Simulation summary

HfMoS4Se4W2 (space group Pm, No. 6)
functional: r²SCAN+D3(BJ)
ΔE_mix vs. Pm WMoS2Se2 and Pm WHfS2Se2: -2.247 meV per atom